At the r²SCAN with HSE06 band edges level, Nb on Si(110) shows a ΦBn of 0.323 eV and a ΦBp of 0.796 eV. When Nb on Si is measured, the Schottky barrier for electrons is 0.59 eV (lightly doped n-type, diode saturation current) and the Schottky barrier for holes is 0.41 eV (p-type Si).